{"compound": "amorphous SiO2 with 4.1 Si-CH3 per nm²", "system": "C atom (in C2H5; bonded to 2 H and C, and to Si of the surface) of reacted AlEt3 (split into C4H10Al (on O) and C2H5 (on Si)), coverage 0.69 per nm²", "method": "PBEsol ΔSCF on r2SCAN+rVV10 geometries", "remark": "not checked against measurements; one small patch, and a learned potential made the glass; other products may be lower", "C 1s binding energy shift relative to C bonded to 2 H, C and Al in gas-phase triethylaluminum [eV]": -0.03}